Q: What does PBEsol ΔSCF on r2SCAN+rVV10 geometries give for an O atom (bonded to O, In and Zn of the surface) of adsorbed atomic O on bare a-InGaZnO4 surface (surface coverage 0.86 nm⁻²) (remark: its lab check passed, but had no case like this; one small patch, and a learned potential made the glass; a bond of the surface opens; less sure, as electrons probably drifted into a level that the hole pulls down)?
A: The core-level O 1s binding energy (from the vacuum level of the adsorbate-free surface, calibrated to one measured line) is 538.04 eV and the core-level O 1s binding-energy shift (relative to the substrate's own line) is 1.95 eV.

Q: What does transition-state theory on PBE0-D3(BJ) give for the gas-phase reaction SiH3(StBu) → SiH3(SH) + Me2C=CH2 (remark: not checked against measurements)?
A: The log10 of the high-pressure rate constant in s⁻¹ (200 °C) is -9.1, the log10 of the high-pressure rate constant in s⁻¹ (300 °C) is -5.0 and the log10 of the high-pressure rate constant in s⁻¹ (400 °C) is -2.2.